gaseous Zr(SH) (name: (sulfanyl)zirconium) was studied in ωB97M-V//ωB97X-D3(BJ) (remark: not checked against measurements; spin-contaminated), where its vertical detachment energy of the rearranged negative ion equals 1.58 eV.

the reaction BOC(CH3)(CHC(CH3)(O))* → acac* + B* on Rh(211) (acac: acetylacetonate) was studied in optB88-vdW//rev-vdW-DF2 (remark: the same calculation in rev-vdW-DF2 missed its lab check), where its activation barrier relative to the adsorbed reactant equals 1.23 eV.

The adsorbed product of the step O-H* + SiH2(NEt2)2 → O-SiH2(NEt2)* + HNEt2 on α-cristobalite SiO2(101) slab with single (Q3) silanols at a coverage of 4.9 nm⁻² (adsorbed at a surface density of 0.61 × 10¹⁴ per cm²) was studied in r2SCAN on r2SCAN+rVV10 geometries (remark: the product may have lower forms), where its adsorbate-induced VL shift vs. the surface before adsorption equals -0.55 eV.

An O–vacancy defect pair (O_C–V_C) in 4H-SiC (lowest-energy configuration for each charge state) was studied in HSE06 (remark: not checked against measurements), where its ε(+2/+1) − E_VBM at ΔV/V = -1.5% (hydrostatic) equals 1.326 eV, its ε(+2/+1) − E_VBM at ΔV/V = +1.5% (hydrostatic) equals 1.357 eV, its Fermi level above EV at which the stable charge state changes between +2 and +1, with -2% biaxial strain in the (001) plane equals 1.294 eV, its Fermi level above EV at which the stable charge state changes between +2 and +1, with +2% biaxial strain in the (001) plane equals 1.259 eV, its thermodynamic transition level (+2/+1) relative to the valence band maximum, uniaxial stress along [100] giving -1% strain, energetically preferred orientation equals 1.233 eV and its thermodynamic transition level (+2/+1) relative to the valence band maximum, uniaxial stress along [100] giving +1% strain, energetically preferred orientation equals 1.231 eV.

Within r2SCAN, interstitial C in cassiterite (SnO2) (lowest-energy state along the hop path) (remark: a rival form or path lies close; an unsure charge correction; not checked against measurements) is found to have an Ω_rel for q = +4 with EF at the valence-band maximum of 8.5 Å³ and a relaxation volume in charge state +4 with the Fermi level at the conduction band minimum of 42.8 Å³.

IrO(MeCp) adsorbed on Ir(211) was studied in optB88-vdW//rev-vdW-DF2 (remark: the same calculation in rev-vdW-DF2 missed its lab check), where its E_f (vs. Ir(s), CH4(g), H2O(g), H2(g)) equals 4.81 eV.

Ga on Si's site next to Ga on Si's site in diamond cubic Si (Fd-3m) (charge -1, spin 1/2, about D3d symmetry, nucleus: Si with 4 Si at 2.35 to 2.36 Å, 7.61 Å from the atom with the most spin, mean of 6 alike) was studied in r2SCAN on HSE06 geometries, where its N↑ − N↓ in the atom's Voronoi cell equals 0.007 electrons.

One Ne atom in amorphous Al2O3 (at one cell's bottleneck, in a ring of 5 Al and 5 O atoms, centred 1.81 Å from the nearest atom of the undisturbed glass, closest contact Ne to O 2.13 Å) was studied in transition-state theory on r2SCAN+rVV10 (remark: not checked against measurements; a learned potential made the glass; bonds of the glass change; uncertain by an order of magnitude or more; a real film may be far more permeable), where its log10 of that cell's dilute-gas permeability in mol/(m s Pa) at 25 °C equals -59.8, its log10 of that cell's dilute-gas permeability in mol/(m s Pa) at 200 °C equals -42.9 and its log10 of that cell's dilute-gas permeability in mol/(m s Pa) at 400 °C equals -34.3.

Within r2SCAN + Boltzmann transport with a constant mean free path, In2Sr (P6_3/mmc) (at the r2SCAN equilibrium geometry) (remark: this method missed its lab check; the mean Hall coefficient's sign depends on the scattering that is assumed; may not be converged; the bands' parts of the mean Hall coefficient nearly cancel, so unequal scattering could change even its sign; so anisotropic that a polycrystal's value can lie far from the mean) is found to have a weak-field ordinary Hall coefficient at 295 K with the magnetic field along the a axis of -8.01 ×10⁻¹⁰ m³/C, a normal Hall coefficient at 295 K in a weak magnetic field parallel to c (negative for n-type conduction) of -48.9 ×10⁻¹⁰ m³/C and a directionally averaged low-field Hall coefficient R0 at T = 295 K of -21.7 ×10⁻¹⁰ m³/C.

The reaction MoCp2H2 → C10H11Mo* + H* (by C-H scission; MoCp2H2 = bis(cyclopentadienyl)dihydridomolybdenum) at a full inhibitor layer of acetylacetone (enol) (bound by Hacac → C5H7O2* + ½ H2; 2.7 per nm²) on bare W(110) (1.48 nm² cell) was studied in r2SCAN+rVV10 (remark: the inhibitors move aside, over an unknown barrier), where its length of the reacting C–H bond in the transition-state structure equals 1.54 Å, its length of the reacting H–W bond in the transition-state structure equals 1.85 Å and its length of the reacting C–W bond in the transition-state structure equals 2.39 Å.

Within PBEsol on r2SCAN+rVV10 geometries, an O vacancy at the 180° domain wall on (010) in polar orthorhombic (Pca2₁) ZrO2 (0 charge state, 4-coordinated O site, defect position (0.25, 0.25, 0.25) in the nonpolar parent cell, 1 defect/54 Å² of wall, tetragonal mode changing sign across the wall with polar layers in register, local Pbca structure) (remark: not checked against measurements) is found to have an E_bind (defect–wall, positive when attractive) of 0.028 eV and an absolute difference in defect energy between the two domains of 0.000 eV.

The reaction N-H* + MoCl5 → N-MoCl4* + HCl at a full inhibitor layer of 2,2,6,6-tetramethyl-3,5-heptanedione (enol) (bound by Hthd + NH2* → C11H19O2* + NH3; 1.7 per nm²) on amorphous Si3N4 with 4.3 NH2 and 4.3 NH per 100 Å² of surface (1.16 nm² periodic slab, gas held at 10 Pa) was studied in transition-state theory on HSE06-D3(BJ)//r2SCAN+rVV10 (remark: not checked against measurements; a higher saddle may lie on the way; from a constrained structure, not a true saddle; its edge-sharing tetrahedra may be unusually reactive; one patch of a glass that a learned potential made; the slab has a lower form; with estimated vibrations), where its log10 of the reaction probability at 400 °C equals -13.3.